Calculated properties

compound; space group; case; functional; result
WBaO₄-II; -; N_O, Wyckoff 4e, x = 0.22, y = 0.73, z = 0.55; r2SCAN with HSE06 band edges; "(0/-1) acceptor level above the valence band 2.17 eV; (0/-1) acceptor level below the conduction band 2.97 eV"
KGeON; Pca21; (010) surface, ending in K over O, from the bulk band edges; r²SCAN; electron affinity -0.34 eV